DFT results

[PBEsol on HSE06 geometries] Si, complex formed by As at a substitutional site and Zn at a substitutional site, charge +1, spin 1, about C3v symmetry, nucleus: Si with 3 Si at 2.33 to 2.35 Å and 1 Zn at 2.44 Å, 2.44 Å from the atom with the most spin, mean of 3 alike (remark: the ground state is unsure; probably depends on the cell's size): Voronoi spin population of the atom = 0.134 electrons
[r2SCAN on HSE06 geometries] 4H-SiC (P63mc), Si vacancy, 4H polytype, charge -2, spin 1, on the quasi-cubic site of Si, about Cs symmetry, nucleus: C with 4 Si at 1.87 to 1.91 Å, 2.95 Å from the atom with the most spin, mean of 2 alike (remark: not fully relaxed): Voronoi spin population of the atom = 0.034 electrons